DFT results

orthorhombic NiCu3 (1 1 0) (space group Pmmm, No. 47), 8.3 Å film / GGA-PBEsol (remark: doubtful: it includes the strain energy of another functional's geometry) / surface energy γ: 1.8 J/m²
tetragonal PdAg3 (1 0 0) (space group I4/mmm, No. 139), 8.2 Å film / EAM (force field) / surface energy γ: 1.1 J/m²
theta-TaN (11-20) (space group P-6m2, No. 187), 7.3 Å film / GGA-PBE (remark: doubtful: it includes the strain energy of another functional's geometry) / surface energy γ: 3.2 J/m²
NaH (space group Fm-3m), (110) surface, 3.4 Å film / revPBE+D3 (remark: doubtful: it includes the strain energy of another functional's geometry) / surface energy γ: 0.7 J/m²
trigonal Ga3AlAs4 (11-20) (space group P3m1, No. 156), 4.1 Å film / GGA-PBE / surface energy γ: 0.4 J/m²
monoclinic SnGeO4 (0 1 0) (space group P21/c, No. 14), 4.7 Å film / GGA-PBEsol (remark: doubtful: it includes the strain energy of another functional's geometry) / surface energy γ: 1.1 J/m²
TiMo (space group Cmmm), (010) surface, 7.0 Å film / GGA-PBE / surface energy γ: 2.2 J/m²
γ-MoC (11-20) (space group P-6m2, No. 187), 8.7 Å film / MACE-MPA-0 (machine-learned potential) / surface energy γ: 3.2 J/m²
orthorhombic HfTiVN3 (0 1 0) (space group Imm2, No. 44), 8.7 Å film / r²SCAN (remark: doubtful: it includes the strain energy of another functional's geometry) / surface energy γ: 1.6 J/m²
monoclinic Te5Se (1 0 0) (space group P2, No. 3), 5.8 Å film / PBEsol+D3(BJ) (remark: doubtful: it includes the strain energy of another functional's geometry) / surface energy γ: 0.7 J/m²
tetragonal V2CN (1 1 0) (space group P4/mmm, No. 123), 10.3 Å film / GGA-PBE / surface energy γ: 1.0 J/m²
orthorhombic TiSi (1 0 0) (space group Cmmm, No. 65), 3.6 Å film / SevenNet-l3i5 (machine-learned potential) / surface energy γ: 1.5 J/m²
wurtzite AlP (space group P63mc), (11-20) surface, 5.8 Å film / GGA-PBEsol / surface energy γ: 1.0 J/m²
TaAsP (space group C2/m), (110) surface, 12.3 Å film / PET-OMAD-S (machine-learned potential) / surface energy γ: 1.6 J/m²
NiAs-type AuSn (10-10), 15.3 Å film / GGA-PBEsol (remark: doubtful: it includes the strain energy of another functional's geometry) / surface energy γ: 0.7 J/m²
tetragonal LaVO4 (1 0 0), 7.5 Å film / GGA-PBEsol (remark: doubtful: it includes the strain energy of another functional's geometry) / surface energy γ: 0.5 J/m²
trigonal InAl2P3 (11-20) (space group P3m1, No. 156), 6.0 Å film / MACE-MPA-0 (machine-learned potential) / surface energy γ: 0.7 J/m²
Hf4C3N (space group R-3m), (11-20) surface, 8.1 Å film / GGA-PBE (remark: doubtful: it includes the strain energy of another functional's geometry) / surface energy γ: 3.5 J/m²
α-Na2MgPb (10-10), 13.4 Å film / LDA / surface energy γ: 0.8 J/m²
tetragonal ZrTaC2 (1 1 0) (space group P4/mmm, No. 123), 6.8 Å film / GGA-PBE (remark: doubtful: it includes the strain energy of another functional's geometry) / surface energy γ: 1.4 J/m²
C54 TiSi2 (0 1 0) (space group Fddd, No. 70), 8.2 Å film / GGA-PBEsol / surface energy γ: 2.2 J/m²
Sc3Al2N5 (space group C2/m), (100) surface, 17.6 Å film / MACE-MPA-0 (machine-learned potential) / surface energy γ: 2.4 J/m²
SnBi (space group I-4m2), (100) surface, 18.6 Å film / GGA-PBEsol (remark: doubtful) / surface energy γ: 0.3 J/m²
rhombohedral Pb2SSe (11-20) (space group R-3m, No. 166), 4.3 Å film / PET-OMat-S (machine-learned potential) / surface energy γ: 0.2 J/m²
trigonal CSi7 (11-20) (space group P3m1, No. 156), 3.6 Å film / PET-MAD-S 1.6 (machine-learned potential) / surface energy γ: 0.8 J/m²
cubic BAs (1 1 0), 15.2 Å film / r²SCAN+D3(BJ) (remark: doubtful: it includes the strain energy of another functional's geometry) / surface energy γ: 1.8 J/m²
PbCdSe2 (space group Pmn21), (100) surface, 6.1 Å film / r²SCAN (remark: doubtful: it includes the strain energy of another functional's geometry) / surface energy γ: 0.6 J/m²
bct Sn (1 1 0) (space group I4/mmm, No. 139), 20.1 Å film / PET-MAD-S 1.6 (machine-learned potential) / surface energy γ: 0.4 J/m²; vs lab value: Sn (I41/amd): mean surface energy = 0.685 J/m² (at the melting point)
wurtzite AlN (11-20), 4.7 Å film / PET-OMAD-S (machine-learned potential) / surface energy γ: 2.4 J/m²
MoGeSi (space group I4mm), (110) surface, 9.3 Å film / PET-OMat-S (machine-learned potential) / surface energy γ: 1.7 J/m²
orthorhombic TiPtNiAl3 (0 1 0) (space group Amm2, No. 38), 7.8 Å film / WC (remark: doubtful: it includes the strain energy of another functional's geometry) / surface energy γ: 1.9 J/m²
tetragonal YScN2 (1 1 0) (space group P4/mmm, No. 123), 4.7 Å film / GGA-PBEsol (remark: doubtful: it includes the strain energy of another functional's geometry) / surface energy γ: 1.1 J/m²